According to HSE06 on r2SCAN+rVV10 geometries, ferroelectric Pca21-phase HfO2 with uncompensated V_O (6.25% of O sites) (zero stress, Hf32O60 supercell, homogeneous switching with the polar and spacer layers exchanging roles) has a calculated band gap (at the transition state) of 1.34 eV.